We ran RPBE on r²SCAN geometries on tantalum in place of an ruthenium atom in amorphous Ru50Ta50 (avg. over sites) (remark: the same calculation in r2SCAN missed its lab check; a learned potential made the glass; only 1 site gave a value; sites were chosen for an easy hop of the host's atom) and found that its activation energy of the vacancy hop relative to Ru's own (barrier difference less binding) is -0.27 eV.

When the Ga vacancy-H complex in the near-interface region of Si3N4 on polar faces of Al0.25Ga0.75N (Al0.25Ga0.75N side of interface 1 with Si3N4 (Al0.25Ga0.75N(0001), metal polarity), distance 3.2 Å) is calculated with HISS (remark: one site in one model; the same calculation in HSE06 missed its lab check), the transition level above valence band of Al0.25Ga0.75N (0/-1) is 1.98 eV and the transition level above valence band of Al0.25Ga0.75N (-1/-2) is 2.41 eV.